1. FeGa3 (P42/mnm), Bi substituting for Fe, 1 in 8: TASK (remark: doubtful: the moment doesn't fit the electron count, so bands are partly filled on this k-mesh) calculated HOMO-LUMO gap 0.000 eV
2. TaP (I41md), Zr substituting for Ta, 1 in 18: HSE06 calculated HOMO-LUMO gap 0.000 eV